With r2SCAN, we obtain for Ti₆IrGa intermetallic (Pm-3) an electron velocity at the Fermi level of 2.57 10⁵ m/s, an intraband plasma frequency for a-axis polarisation of 2.55 eV, an ω_p,b of 2.55 eV and a plasma frequency for light polarized along c of 2.55 eV.